- hexagonal boron nitride, B-site vacancy neighboring a N-on-B antisite defect, at the measured lattice, charge -2, spin 1/2, about C1 symmetry, nucleus: B with 3 N at 1.43 to 1.47 Å, 2.46 Å from the atom with the most spin: DD-PBE0 on HSE06 geometries ¹¹B Fermi contact term A_iso -2.00 MHz, b(¹¹B) (A∥ = a + 2b) 0.67 MHz, CQ(¹¹B) 3.49 MHz, atomic spin population (Voronoi partitioning) 0.005 electrons